Simulation summary

Within r2SCAN + transition-state theory with a kT/h prefactor, O vacancy close to the GaAs(110)/HfO2 interface (0.0 Å into the GaAs from interface 1, the upper (110) face of GaAs against HfO2, total charge +1, reaction: H in the O vacancy → the vacancy + H on a nearby anion) (remark: one path at one site in one model; not checked against measurements) is found to have a log10 of the zero-point-corrected forward rate per second (at 125 °C) of -5.7, a log10 of the zero-point-corrected forward rate per second (at 400 °C) of 2.1, a log10 of the zero-point-corrected reverse rate per second (at 125 °C) of 8.2 and a log10 of the zero-point-corrected reverse rate per second (at 400 °C) of 10.3.
Within r2SCAN, a Ge vacancy near the interface of pseudomorphic Si0.5Ge0.5 on Si(001) (7.7 Å into the Si0.5Ge0.5 from interface 1, at a site bonded to 3 Ge + 1 Si) (remark: one site in one model; shallow levels aren't counted; a nearby site is lower; a lower state of another sort isn't counted; the defect moves or rebonds away from this site) is found to have a stable charge with the Fermi level at the VBM of Si0.5Ge0.5 of 0.00 e and a stable charge with the Fermi level at the CBM of Si0.5Ge0.5 of -2 e.
Within r2SCAN ΔSCF on r2SCAN+rVV10 geometries, a C atom (in CHO2; bonded to H and 2 O) of reacted HCOOH (split into CHO2 (on Ga) and H (on O)) on hydroxyl-covered β-Ga2O3(010) slab with 5.8 terminal and 5.8 bridging OH per nm² of surface (coverage 0.73 per nm²) (remark: not checked against measurements; other products may be lower) is found to have an initial-state part of the C 1s shift (relative to C bonded to H and 2 O in gaseous HCOOH) of -0.09 eV.
An O atom (bonded to 1 Ga and 2 Zn; 2.77 Å from the defect) at interstitial H (charge +1; as a hydroxyl; nearest metals Zn at 2.3 Å, Zn at 2.4 Å, Ga at 2.5 Å, Zn at 2.6 Å and Ga at 2.7 Å) in a-InGaZnO (In:Ga:Zn = 1:3:6) was studied in r2SCAN (remark: such values missed their lab check; a learned potential made the glass), where its quadrupole coupling C_Q of ¹⁷O equals 3.93 MHz and its field-gradient asymmetry η equals 0.67.
An O atom (bonded to 4 Zn; 3.09 Å from the defect) at an O vacancy holding one H (charge -1; as H on metal; the missing O was bonded to 2 In and 2 Zn; nearest metals Zn at 1.8 Å, Zn at 2.0 Å, In at 2.3 Å, In at 2.7 Å and Zn at 3.4 Å) in amorphous In-Zn oxide (In:Zn = 1:5) was studied in r2SCAN (remark: such values missed their lab check; a learned potential made the glass; it may ionize in a larger cell; metals trap two of the electrons, and in HSE06 such forms are almost never as stable as charge +1), where its quadrupole coupling C_Q of ¹⁷O equals -1.52 MHz and its field-gradient asymmetry η equals 0.88.
Within r2SCAN, gallium(III) antimonide (GaSb) (F-43m) (in shear on (111) along [11-2], other stresses relaxed) is found to have a strain energy (at 21% shear strain) of 89.4 meV/atom, a strain energy (at 24.5% shear strain) of 115.4 meV/atom, a strain energy (at 28% shear strain) of 142.1 meV/atom, a strain energy (at 31.5% shear strain) of 169.2 meV/atom and a strain energy (at 35% shear strain) of 195.9 meV/atom.
Within transition-state theory with Eckart tunneling on r2SCAN-D4//ωB97X-D3(BJ), the gas-phase oxidative addition Cu(acac) + Si2H6 → Cu(SiH3)2(acac) (acac: acetylacetonate) (remark: the same calculation in ωB97M-V missed its lab check on rates; in ωB97M-V at 300 °C it's limited by collisions, so only an upper bound; overstated, as the saddle lies below the reactants; may be far slower at low pressure) is found to have a log10 of the rate constant in cm³ molecule⁻¹ s⁻¹ (100 °C, high-pressure limit) of -9.5, a log10 of the rate constant in cm³ molecule⁻¹ s⁻¹ (200 °C, high-pressure limit) of -9.4, a log10 of the rate constant in cm³ molecule⁻¹ s⁻¹ (300 °C, high-pressure limit) of -9.4 and a log10 of the rate constant in cm³ molecule⁻¹ s⁻¹ (400 °C, high-pressure limit) of -9.4.
Within ωB97M-V//ωB97X-D3(BJ), the protolytic cleavage of a ligand from MoI4 by CH3CH(CH3)OH yielding Mo(CH3CH(CH3)O)I3 and HI in the gas phase (remark: this method missed its lab check on activation energies) is found to have an activation enthalpy at 298 K (from separated reactants, triplet path) of 11.3 kJ/mol.
Within r2SCAN+rVV10, a substrate-free Hf0.5Zr0.5O2 film 8 cation layers thick, cut parallel to the (011) plane of the monoclinic P21/c crystal (Hf and Zr in alternate planes, with 1 NH3 taken up on each face per 38 Å² cell) (remark: not checked against measurements; sensitive to the arrangement of H) is found to have an effective coordination number in cation layer 1 (counted from the face with the higher vacuum level) of 5.8, an effective coordination number in cation layer 2 (counted from the face with the higher vacuum level) of 6.6, an effective coordination number in cation layer 3 (counted from the face with the higher vacuum level) of 6.8, an effective coordination number in cation layer 4 (counted from the face with the higher vacuum level) of 6.7, an effective coordination number in cation layer 5 (counted from the face with the higher vacuum level) of 6.7 and an effective coordination number in cation layer 6 (counted from the face with the higher vacuum level) of 6.8.
Within LAK on r2SCAN geometries, a Zn atom (bonded to 4 O; 3.90 Å from the defect) at an O vacancy (charge +2; the missing O was bonded to 4 In; nearest metals In at 2.3 Å, In at 2.5 Å, In at 2.7 Å, In at 2.8 Å and Zn at 3.1 Å) in non-crystalline In-Zn oxide of metal composition In:Zn = 1:1 (remark: such values missed their lab check; a learned potential made the glass; includes a lasting rearrangement of the glass; the sign means little, as η is near 1) is found to have a quadrupole coupling C_Q of ⁶⁷Zn of 13.0 MHz.
an As dangling-bond centre with one As, one Ga and one In neighbour near the interface of Al2O3 and As-terminated In0.5Ga0.5As(001) (1.3 Å into the In0.5Ga0.5As from interface 1, the upper As-terminated (001) face of In0.5Ga0.5As against Al2O3, total charge 0, reaction: As-H + NH3 → As-NH2 + H2) was studied in HISS (remark: one path at one site in one model; may include a change elsewhere in the stack; not checked against measurements), where its forward barrier equals 2.44 eV, its reverse barrier equals 1.15 eV and its reaction energy (final less initial state) equals 1.29 eV.
Within r2SCAN with a full core hole, an O atom (neighbours Ga at 1.81 Å (which has 5 O), Ga at 1.84 Å (4 O), Ga at 2.31 Å (6 O)) in non-crystalline In-Ga oxide of metal composition In:Ga = 1:5 (defect-free, quenched sample 2, 1 eV broadening, energy scale calibrated to ZnO's measured peak) (remark: such values missed their lab check; a learned potential made the glass) is found to have an onset of the O K-edge absorption (where the cross-section reaches 0.25 Mb) of 531.83 eV, a centroid of the O K-edge absorption (over 528 to 548 eV) of 538.65 eV, a peak energy of the O K-edge absorption (1st of 2 peaks) of 536.1 eV and a peak energy of the O K-edge absorption (2nd of 2 peaks) of 537.6 eV.